β-Ga$_2$O$_3$, Li–S defect pair (LiGa–SO), charge -2, on the O site with 3 Ga at 1.84 to 1.94 Å and the Ga site with 4 O at 1.84 to 1.87 Å, atom: Li with 3 O at 1.82 to 1.87 Å and 1 S at 2.27 Å, part of the defect by HSE06 ΔSCF on r²SCAN geometries (remark: such values missed their lab check, which had only other elements) → ΔE$_B$(Li 1s) relative to Li_Ga (q = -2) -0.87 eV